Simulation summary

Crystal; System; Method; Remark; Hf 4f7/2 core ionization energy (relative to the vacuum level of the surface with no adsorbate, calibrated using one experimental peak) [eV]
hydroxylated monoclinic HfO2(-111), with 2.3 terminal OH and 2.3 bridging OH per nm²; "Hf atom (in C6H18HfN3O3; bonded to 3 N and O, and to 2 O of the surface) of the adsorbed product of the step O-Hf(NMe2)3* + O3 → O-Hf(NMe2)2(NMeCH2-OOOH)* (earlier: Hf(NMe2)4 binds at O-H and loses NMe2 as HNMe2), coverage 0.76 per nm²"; PBEsol ΔSCF on r2SCAN+rVV10 geometries; "its lab check passed, but had no case like this; its calibration, in a metal, may not carry over; the product may have lower forms; less sure for a transition metal in a compound"; 20.29